First-principles data

Task: estimate the DFT (r2SCAN) result for Al₂O₃ (Cmc2₁, orthorhombic).
Answer: mean Bader basin volume (Al) 3.6 Å³ and mean Bader basin volume (O) 19.2 Å³

Q: What does DFT (r2SCAN) give for V4Ni2N (Fd-3m)?
A: The mean Bader basin volume (V) is 10.3 Å³, the mean Bader basin volume (Ni) is 13.8 Å³ and the mean Bader basin volume (N) is 9.7 Å³.

Q: What does r2SCAN+rVV10 give for Ta₄MoS₈ (P-3m1, trigonal)?
A: The mean Bader basin volume (Ta) is 12.8 Å³, the mean Bader basin volume (Mo) is 13.8 Å³ and the mean Bader basin volume (S) is 21.1 Å³.

Q: What does DFT (r2SCAN) give for NiRh4Ir7 (P-1)?
A: The mean Bader basin volume (Ni) is 9.6 Å³, the mean Bader basin volume (Rh) is 13.2 Å³ and the mean Bader basin volume (Ir) is 14.8 Å³.

Q: What does DFT (r2SCAN) give for Pt2Ag5Au5 (C2/m)?
A: The mean Bader basin volume (Pt) is 18.5 Å³, the mean Bader basin volume (Ag) is 15.2 Å³ and the mean Bader basin volume (Au) is 18.1 Å³.

Q: What does DFT (r2SCAN) give for Y₂PdIn₃ (Pmm2, orthorhombic)?
A: The mean Bader basin volume (Y) is 17.3 Å³, the mean Bader basin volume (Pd) is 25.6 Å³ and the mean Bader basin volume (In) is 27.8 Å³.

Q: What does r2SCAN+rVV10 give for AgAuI₆ (P-1, triclinic)?
A: The mean Bader basin volume (Ag) is 22.0 Å³, the mean Bader basin volume (Au) is 22.8 Å³ and the mean Bader basin volume (I) is 41.8 Å³.

Q: What does DFT (r2SCAN) give for TaNi₆In (P4/mmm, tetragonal)?
A: The mean Bader basin volume (Ta) is 12.3 Å³, the mean Bader basin volume (Ni) is 11.9 Å³ and the mean Bader basin volume (In) is 14.2 Å³.

Task: estimate the r2SCAN+U result for Na₂MoF₅ (C2/c, monoclinic).
Answer: mean Bader basin volume (Na) 8.5 Å³, mean Bader basin volume (Mo) 13.0 Å³ and mean Bader basin volume (F) 16.5 Å³

Q: What does DFT (r2SCAN) give for Rh₃S₄ (Fd-3m, cubic)?
A: The mean Bader basin volume (Rh) is 15.4 Å³ and the mean Bader basin volume (S) is 17.9 Å³.

Q: What does DFT (r2SCAN) give for SrScCmO₄ (Cmc2₁, orthorhombic)?
A: The mean Bader basin volume (Sr) is 16.4 Å³, the mean Bader basin volume (Sc) is 8.0 Å³, the mean Bader basin volume (Cm) is 18.5 Å³ and the mean Bader basin volume (O) is 14.4 Å³.

Task: estimate the r2SCAN+rVV10 result for CsRbKH3 (P21/m).
Answer: mean Bader basin volume (Cs) 42.3 Å³, mean Bader basin volume (Rb) 31.8 Å³, mean Bader basin volume (K) 24.2 Å³ and mean Bader basin volume (H) 20.1 Å³

Task: estimate the DFT (r2SCAN) result for Nb₅V (C2/m, monoclinic).
Answer: mean Bader basin volume (Nb) 18.1 Å³ and mean Bader basin volume (V) 14.2 Å³

Q: What does r2SCAN+rVV10 give for C₄H₂OS₄ (P2₁/c, monoclinic)?
A: The mean Bader basin volume (C) is 9.0 Å³, the mean Bader basin volume (H) is 5.3 Å³, the mean Bader basin volume (O) is 17.5 Å³ and the mean Bader basin volume (S) is 23.8 Å³.

Task: estimate the DFT (r2SCAN) result for V₃RuIr₆ (P2₁/m, monoclinic).
Answer: mean Bader basin volume (V) 8.8 Å³, mean Bader basin volume (Ru) 13.2 Å³ and mean Bader basin volume (Ir) 16.3 Å³

Q: What does DFT (r2SCAN) give for Zr₆NbPd₅ (Immm, orthorhombic)?
A: The mean Bader basin volume (Zr) is 15.0 Å³, the mean Bader basin volume (Nb) is 21.5 Å³ and the mean Bader basin volume (Pd) is 22.7 Å³.

Q: What does DFT (r2SCAN) give for Zr4MnN2 (Cmcm)?
A: The mean Bader basin volume (Zr) is 14.9 Å³, the mean Bader basin volume (Mn) is 23.1 Å³ and the mean Bader basin volume (N) is 12.9 Å³.

Q: What does DFT (r2SCAN) give for Ag₄Zn (C2/m, monoclinic)?
A: The mean Bader basin volume (Ag) is 17.4 Å³ and the mean Bader basin volume (Zn) is 13.5 Å³.

Q: What does r2SCAN+rVV10 give for Cs₅Se₃ (I4/m, tetragonal)?
A: The mean Bader basin volume (Cs) is 38.1 Å³ and the mean Bader basin volume (Se) is 44.7 Å³.

Task: estimate the r2SCAN+rVV10 result for NiVTe₂ (Cmce, orthorhombic).
Answer: mean Bader basin volume (Ni) 12.6 Å³, mean Bader basin volume (V) 11.2 Å³ and mean Bader basin volume (Te) 31.9 Å³

Task: estimate the r2SCAN+rVV10 result for NaSmCl₄ (P-1, triclinic).
Answer: mean Bader basin volume (Na) 9.5 Å³, mean Bader basin volume (Sm) 17.0 Å³ and mean Bader basin volume (Cl) 31.1 Å³

Task: estimate the r2SCAN+U result for MnPdRuO₆ (C2/c, monoclinic).
Answer: mean Bader basin volume (Mn) 8.1 Å³, mean Bader basin volume (Pd) 10.6 Å³, mean Bader basin volume (Ru) 9.7 Å³ and mean Bader basin volume (O) 11.0 Å³

Q: What does r2SCAN+rVV10 give for LiBrO4·3H2O (P63mc)?
A: The mean Bader basin volume (Li) is 3.0 Å³, the mean Bader basin volume (H) is 1.9 Å³, the mean Bader basin volume (Br) is 9.5 Å³ and the mean Bader basin volume (O) is 16.1 Å³.

Q: What does r2SCAN+U give for Mg₃MnO₄ (Pm-3m, cubic)?
A: The mean Bader basin volume (Mg) is 4.6 Å³, the mean Bader basin volume (Mn) is 8.9 Å³ and the mean Bader basin volume (O) is 14.0 Å³.

Q: What does r2SCAN+rVV10 give for La8As3PSe4 (R-3m)?
A: The mean Bader basin volume (La) is 23.1 Å³, the mean Bader basin volume (As) is 34.5 Å³, the mean Bader basin volume (P) is 32.8 Å³ and the mean Bader basin volume (Se) is 33.9 Å³.

Q: What does DFT (r2SCAN) give for Y₆As₂PS₃ (C2/m, monoclinic)?
A: The mean Bader basin volume (Y) is 15.4 Å³, the mean Bader basin volume (As) is 31.9 Å³, the mean Bader basin volume (P) is 30.4 Å³ and the mean Bader basin volume (S) is 28.5 Å³.

Task: estimate the r2SCAN+rVV10 result for Tl5US5 (C2/m).
Answer: mean Bader basin volume (Tl) 31.6 Å³, mean Bader basin volume (U) 18.9 Å³ and mean Bader basin volume (S) 27.6 Å³

Task: estimate the DFT (r2SCAN) result for NiPd₁₄Cu (Amm2, orthorhombic).
Answer: mean Bader basin volume (Ni) 11.3 Å³, mean Bader basin volume (Pd) 15.1 Å³ and mean Bader basin volume (Cu) 11.4 Å³

Q: What does r2SCAN+rVV10 give for RbIBr₄ (C2/c, monoclinic)?
A: The mean Bader basin volume (Rb) is 29.7 Å³, the mean Bader basin volume (I) is 30.6 Å³ and the mean Bader basin volume (Br) is 38.0 Å³.

Q: What does DFT (r2SCAN) give for BaIrGe₂ (Cmcm, orthorhombic)?
A: The mean Bader basin volume (Ba) is 25.0 Å³, the mean Bader basin volume (Ir) is 24.4 Å³ and the mean Bader basin volume (Ge) is 21.0 Å³.

Task: estimate the DFT (r2SCAN) result for CuAlW₂O₈ (P2/c, monoclinic).
Answer: mean Bader basin volume (Cu) 9.5 Å³, mean Bader basin volume (Al) 3.3 Å³, mean Bader basin volume (W) 9.0 Å³ and mean Bader basin volume (O) 11.7 Å³

Q: What does DFT (r2SCAN) give for K₂(ClF₄)(HF₂) (P-1, triclinic)?
A: The mean Bader basin volume (K) is 19.4 Å³, the mean Bader basin volume (H) is 0.9 Å³, the mean Bader basin volume (Cl) is 15.4 Å³ and the mean Bader basin volume (F) is 15.6 Å³.